Calculated properties

At the optB88-vdW level, RuW2MoCN (Imm2) (remark: doubtful: it includes the strain energy of another functional's geometry) shows an excess enthalpy over a mechanical mixture of Imm2 Mo3RuCN and Imm2 W3RuCN of 3.481 meV per atom.